Calculated properties

Task: estimate the r2SCAN result for the Zr3Ca2O8 (100) surface [C2/m] (10.5-Å-thick slab).
Answer: avg. NN distance rNN 2.106 angstrom, separation of the film's two opposite outermost atomic planes 9.063 angstrom and closest atom–atom distance 2.060 angstrom

Task: estimate the PBEsol result for the Ag2Gd (101) surface [I4/mmm] (13.7-Å-thick slab).
Answer: avg. NN distance rNN 2.926 angstrom, separation of the film's two opposite outermost atomic planes 12.05 angstrom and closest atom–atom distance 2.831 angstrom